Compound & Symmetry & Functional & Result \\
\hline
MnCo$_{2}$(10-11) & P-3m1, no. 164 & r2SCAN & surface energy 2.16 J/m² \\
bismuth niobate (BiNbO$_{4}$) & Pnna, no. 52 & DD-RSH-CAM with spin-orbit coupling & calculated excess of the least direct gap over the band gap by DD-RSH-CAM 0.02 eV \\